Calculated properties

the tantalum niobium vanadium nitride TaNbVN3 (space group P-6m2) (P-6m2 ordered phase, 14% dissimilar pairs) was studied in DFT (LDA), where its volume per atom equals 9.8 Å³ per atom.

Sn4SSe3 (space group Pm) (+2% uniaxial strain along [001], other dimensions held) was studied in rev-vdW-DF2 (remark: doubtful), where its electron effective mass m* equals 0.17 mₑ.

normal spinel MgIn2O4 was studied in DFT-PBEsol, where its computed direct gap Eg,dir equals 1.936 eV.

Within rSCAN, Hf2Mo2CN (space group Cmmm) (on the lattice of Ti2Mo2CN) is found to have a computed Eg of 0.00 eV.